DFT results

H/Si(111), reaction BCl3(g) + H* → BCl2* + HCl(g) (exchange with a surface group; the two bonds swap partners) at a surface Si atom, 1.15 nm² cell by r2SCAN+rVV10 (remark: its k-points omit Γ, so the gap may be too wide) -> vacuum-referenced highest occupied level of the unreacted slab -5.00 eV, vacuum-referenced LUMO level of the slab prior to the reaction -3.74 eV, highest occupied level of the slab relative to the vacuum level after the reaction and removal of any gaseous product -5.11 eV
(101) face of α-cristobalite (SiO$_{2}$) bearing 4.9 silicon–hydrogen bonds per square nanometer, 1.63 nm² cell by r2SCAN+rVV10 -> slab HOMO energy vs. vacuum -8.14 eV, E$_{LUMO}$ of the slab relative to E$_{vac}$ -0.74 eV